First-principles data

With DFT (LDA), we obtain for GeSeS [Ima2] a conduction-band effective mass of 0.49 m_0.
Calculations on the (010) surface of In3GaN4 [Cm] (3.5 Å film) with DFT-PBE yield an average nearest-neighbor distance of 1.964 angstrom, a slab thickness d between the centres of the outermost atoms of 2.764 angstrom and a shortest interatomic distance of 1.850 angstrom.
With HSE06@PBE, we obtain for Bi$_{2}$Sb$_{4}$Se$_{3}$Te$_{6}$ [C2/m] (remark: doubtful: the step to a band edge, which was taken from another method's bands, may not hold here) a calculated band gap E$_{g}$ of 0.0 eV.
With PBE+D3(BJ), we obtain for Bi substituting for Te in WMoSe2Te2 [P-6m2] (under +1.2% of biaxial strain in the (0001) plane, 12.5% Bi) (remark: doubtful: the moment doesn't fit the electron count, so bands are partly filled on this k-mesh) a total spin moment per cell of 0.739 μB and a maximum site-projected spin moment of 0.096 μB.
With DFT-r2SCAN, we obtain for the Si$_\text{B}$ defect in calcite-type GaBO$_{3}$ (substitution level 1/8) a unit-cell parameter a of 4.607 angstrom, a unit-cell parameter c of 14.46 angstrom, an average of the 3 shortest interatomic distances from the doping site of 1.669 angstrom and a relative change in mean atomic volume of 3.415 %.
With DFT-PBEsol, we obtain for the V$_\text{Ge}^{0}$ defect (next to 2 Ge and 6 Pt) in Pt$_{8}$Ge$_{3}$Si$_{5}$ [Pm] (32-atom cell, chemical potentials of the pure elements) (remark: doubtful: it includes the strain energy of another functional's geometry) a formation enthalpy of 0.8 eV.
With rev-vdW-DF2, we obtain for an isolated sheet of Sn$_{2}$Ge$_{6}$S$_{3}$Se$_{5}$ [Pm] (1 layer thick) a calculated minimum direct band gap of 1.165 eV.
With DFT-r2SCAN, we obtain for the C$_\text{N}^{0}$ defect (site 1 of 2) in Ti$_{4}$CN$_{3}$ [Cmmm] (32-atom cell, chemical potentials of the pure elements) a formation enthalpy of 1.8 eV.
With DFT-PBEsol, we obtain for the (10-10) surface of wurtzite CuCl [P63mc] (9.7 Å film) an average nearest-neighbor distance of 2.261 angstrom, a slab thickness d between the centres of the outermost atoms of 7.790 angstrom and a shortest interatomic distance of 2.237 angstrom.
With r2SCAN+rVV10, we obtain for the Sc$_\text{Hf}$ defect in 1T-HfS$_{2}$ (biaxial ε$_{∥}$ = +3% on (0001), doping level 1/9) (remark: doubtful) a total spin moment per cell of 0.034 μB and a maximum site-projected spin moment of 0.002 μB.
With DFT-PBEsol, we obtain for the (010) surface of ScNbSiGe [Pmc2$_{1}$] (film thickness 5.2 Å) a work function of 4.3 eV.
Calculations on NaTlIn$_{2}$C$_{2}$ [P$\bar{6}$m2] with DFT-PBEsol yield a N(E) within ~0.4 eV of E$_{F}$ of 0.247 states/eV per atom.
With DFT-PBE, we obtain for GaAlPSb [R3m] a N(E) within ~0.4 eV of E$_{F}$ of 0.048 states/eV per atom.
With DFT-r2SCAN, we obtain for CdSnAs2 [R-3m] a unit-cell parameter a of 3.997 angstrom and a unit-cell parameter c of 19.80 angstrom.
With DFT-PBEsol, we obtain for Si$_{6}$Sn$_{3}$GeC$_{2}$ [P3] an average volume per atom of 19 Å^3/atom.
With PBE+D3(BJ), we obtain for an isolated sheet of BiSbTe$_{3}$ [R$\bar{3}$m] (1 layer thick) an average nearest-neighbor distance of 3.051 angstrom, an out-of-plane distance between the outermost atoms of 7.499 angstrom and a unit-cell parameter a of 4.293 angstrom.
Calculations on LiPF$_{6}$ [R$\bar{3}$] with DFT (LDA) yield a calculated widest DOS gap near the Fermi level E$_{F}$ of 8.052 eV and a calculated energy separation between the highest filled and lowest empty states of 8.052 eV.
Calculations on TaNbO$_{5}$ [Pmc2$_{1}$] with DFT-PBEsol yield a formation energy of -2.8 eV per atom.
With DFT-PBEsol, we obtain for the (11-20) surface of CdAs2O6 [P-31m] (4.9 Å film) a valence band maximum below the vacuum level of 7.7 eV.
Calculations on the (10$\bar{1}$0) surface of wurtzite AlP [P6$_{3}$mc] (film thickness 10.0 Å) with PBE0@PBE yield a calculated minimum direct band gap of 3.383 eV. Measurements on bulk AlP (zincblende, F-43m) find a smallest direct gap of 3.62 eV (298 K).
With MACE-MPA-0 (machine-learned potential), we obtain for the (11$\bar{2}$0) surface of Li$_{2}$CdZnP$_{2}$ [R3m] (film thickness 6.3 Å) a surface energy γ of 0.6 J/m².
Calculations on Mg$_{3}$Sb$_{2}$P$_{4}$ [P$\bar{4}$3m] with DFT-PBEsol yield a N(E) within ~0.4 eV of E$_{F}$ of 0.245 states/eV per atom.
With DFT-PBE, we obtain for the (11$\bar{2}$0) surface of PtNiTe$_{2}$ [R3m] (film thickness 7.8 Å) a work function of 4.7 eV.
Calculations on the Si$_\text{N}$ defect in Sc$_{3}$NTe$_{3}$ [P$\bar{6}$2m] (substitution level 1/4) with DFT-PBEsol yield a substitution energy of 3.3 eV.